Simulation summary

interstitial C at the Al3Sc(111)/N-terminated TiN(111) coincidence interface, areal solute density 1/0.87 nm⁻², commensurate 1:4 surface cells, θ = 0°, ε(TiN) = -3.4%, -3.4%
functional: r2SCAN meta-GGA
remark: not checked against measurements; an idealized interface, with no sites tried inside the TiN
E_seg at the most stable site, relative to a bulk Al3Sc interstitial site (negative = bound): -0.12 eV